Simulation summary

chalcopyrite AgGaSe2 (space group I-42d) by PBE0@PBE -> theoretical energy gap 1.97 eV [experiment: band gap = 1.8 eV (chalcopyrite, 298 K)]
PbCd5S2Se4 (space group Cm), +1.5% uniaxial strain along [010] by LDA -> theoretical energy gap 0.53 eV
ScLaSi2O7 (space group C2, no. 5) by SevenNet-l3i5 (machine-learned potential) (remark: without LO-TO splitting) -> ω_max(Γ) 941 cm⁻¹
Cu2CaO2 (space group I41/amd, no. 141) by PBE -> volumetric mass density 4.848 g/cm^3, mean NN distance 1.945 Å, a 5.351 Å, unit cell dimension c 9.530 Å, mean bond length between the Ca site and its 6 nearest neighbours 2.545 Å
chromium thiobromide, ultrathin sheet by PBE+U -> theoretical energy gap 1.12 eV
Cd3S2Se (space group P-3m1, no. 164), +0.5% biaxial strain in the (10-10) plane by r2SCAN -> theoretical Eg (direct) 0.929 eV
InH2F (space group P4/mmm) by SevenNet-0 (machine-learned potential) -> formation energy per atom -0.58 eV atom⁻¹
SnAl2Ga2O8 (space group C2/m, no. 12), +1% uniaxial strain along [001] by revPBE -> mean atomic volume 11.7 Å³/atom
GeSn2C3 (space group C2/m, no. 12) by PET-OMAD-S (machine-learned potential) -> lowest optical phonon frequency at Γ (imaginary shown as negative) 39.18 cm⁻¹
AlGaP2 (space group P3m1, no. 156) by revPBE -> elastic stiffness c33 165.1 GPa, elastic stiffness c44 38.34 GPa, polycrystalline Poisson's ratio ν (Hill average) 0.250, empirically estimated Vickers hardness 7.005 GPa, speed of sound (longitudinal, polycrystalline) 6.735 km/s, transverse sound velocity vt of the polycrystalline aggregate 3.888 km/s
VNb3C2 (space group P3m1, no. 156), +1.5% shear strain between [1-100] and [11-20] by PBE -> mean NN distance 2.135 Å, d_min(Nb–first shell) 2.171 Å, d_max from Nb to its first coordination shell 2.205 Å
In2AsAlN4 (space group I-4, no. 82) by r2SCAN -> effective mass of electrons 0.59 m_0
ScInN2 (space group Pna21, no. 33) by PBEsol (remark: doubtful) -> direction-averaged hole mass mh (harmonic mean) 2.463 m_0
In4AgNi6Pd (space group Pmm2, no. 25), +1.5% biaxial strain in the (001) plane by PBEsol -> density of electronic states g(E) within roughly 0.4 eV on either side of the Fermi level 0.780 states/eV per atom
rock-salt stannous sulfide by r2SCAN -> speed of sound (longitudinal, polycrystalline) 4.494 km/s, transverse sound velocity vt of the polycrystalline aggregate 2.556 km/s, θD from elastic constants 291.1 K [experiment: SnS (Pnma): longitudinal speed of sound = 3715 m/s (ultrasonic pulse echo), transverse speed of sound = 1701 m/s (ultrasonic pulse echo), Debye temperature = 198 K (from elastic constants, ultrasonic pulse echo)]
TiSO5 (space group Pnma, no. 62), +4.5% shear strain between [100] and [001] by PET-OMAD-S+D3(BJ) (machine-learned potential) -> E_strain 1.462 meV atom⁻¹, τ 1.467 GPa
Mo10Ge3Si3 (space group Fmm2, no. 42) by PBE -> mean atomic volume 14.9 Å³/atom
arsenious sulfide (space group C2/m, no. 12) by r²SCAN+D3(BJ) (remark: without LO-TO splitting) -> ω_max(Γ) 357 cm⁻¹
Ta5Nb5N12 (space group P321) by PBEsol -> volumetric mass density 10.66 g/cm^3, mean NN distance 2.129 Å, a 5.176 Å, unit cell dimension c 10.32 Å, mean bond length between the Nb site and its 6 nearest neighbours 2.159 Å
ZnMnS2 (space group P-6m2, no. 187) by PBEsol -> theoretical energy gap 0.00 eV
Nb2LaKO6 (space group P4/mmm, no. 123) by MACE-MPA-0 (machine-learned potential) -> incompressibility 176 GPa
Ni4CoSi10 (space group R-3m, no. 166) by PET-OMat-S (machine-learned potential) (remark: without LO-TO splitting) -> ω_max(Γ) 402 cm⁻¹
gallium monotelluride, ultrathin sheet by rSCAN -> theoretical Eg (direct) 2.179 eV
Zn3MgSe4 (space group Pm-3m, no. 221) by SevenNet-0 (machine-learned potential) -> speed of sound (longitudinal, polycrystalline) 4.426 km/s, transverse sound velocity vt of the polycrystalline aggregate 2.358 km/s, θD from elastic constants 289.6 K
Cu3Pt (space group P2/m, no. 10) by optB88-vdW -> density of electronic states g(E) within roughly 0.2 eV on either side of the Fermi level 0.377 states/eV per atom, mean Fermi velocity ⟨vF⟩ 6.570 10⁵ m/s
Au2PtAg (space group P-6m2, no. 187) by PBE -> density of electronic states g(E) within roughly 0.2 eV on either side of the Fermi level 0.375 states/eV per atom
Ag6O2ClBr (space group P4/mmm, no. 123) by r2SCAN (remark: doubtful) -> density of electronic states g(E) within roughly 0.2 eV on either side of the Fermi level 0.087 states/eV per atom
TlGaF4 (space group I-4m2) by PET-MAD-S 1.6 (machine-learned potential) -> elastic stiffness c44 13.19 GPa
Pt2Zn3 (space group P63/mmc) by PBE -> density of electronic states g(E) within roughly 0.2 eV on either side of the Fermi level 0.341 states/eV per atom
AlGaIn2O6 (space group P-6m2, no. 187), -2.25% biaxial strain in the (0001) plane, other dimensions held by PBE+D3 (remark: doubtful) -> direction-averaged hole mass mh (harmonic mean) 2.044 m_0
NiPtFeCo (space group Pmmm, no. 47) by SevenNet-l3i5 (machine-learned potential) -> Voigt–Reuss–Hill shear modulus 80.35 GPa, VRH-averaged elastic modulus E 212.9 GPa, polycrystalline Poisson's ratio ν (Hill average) 0.325, speed of sound (longitudinal, polycrystalline) 4.981 km/s, transverse sound velocity vt of the polycrystalline aggregate 2.537 km/s, θD from elastic constants 367.1 K
Cs2VPbCl6 (space group Fm-3m), on the lattice of Cs2VPbBr6 by PET-OMat-S (machine-learned potential) -> lowest optical phonon frequency at Γ (imaginary shown as negative) -25.75 cm⁻¹